DFT results

At the r²SCAN+rVV10 level, Li<sub>2</sub>SnF<sub>4</sub> (C2/m) shows a formation enthalpy of -2.80 eV atom⁻¹.

At the hybrid DFT (HSE06) level, RaBaZnN<sub>2</sub> (P4/mmm) shows a theoretical E<sub>gap</sub> of 1.10 eV.